Calculated properties

Task: estimate the r2SCAN result for Pd4PtZn5 in P4/mmm, tetragonal.
Answer: 4d orbital population per Pd atom (occupied states) 9.6, mean energy of the filled palladium 4d states measured from the Fermi level -3.33 eV, 5d orbital population per Pt atom (occupied states) 9.3, mean energy of the filled platinum 5d states measured from the Fermi level -3.55 eV, 3d orbital population per Zn atom (occupied states) 10 and mean energy of the filled zinc 3d states measured from the Fermi level -7.50 eV

Task: estimate the r²SCAN+U result for In3CrF6 in R-3.
Answer: average In Bader charge 0.89 e, average Cr Bader charge 2.04 e and average F Bader charge -0.79 e

Task: estimate the r²SCAN+U+rVV10 result for TlAgFe2Cl8 in R-3, rhombohedral.
Answer: 6s orbital population per Tl atom (occupied states) 2.0, thallium 6s band centre (filled states only, valence band top at zero) -3.51 eV, 6p orbital population per Tl atom (occupied states) 0.7, 4d orbital population per Ag atom (occupied states) 9.9, silver 4d band centre (filled states only, valence band top at zero) -1.54 eV and 3d orbital population per Fe atom (occupied states) 5.8

Q: What does r2SCAN give for LaGe in Pnma, orthorhombic?
A: The resistivity–mean free path product along the worst axis is 38.9 ×10⁻¹⁶ Ω m².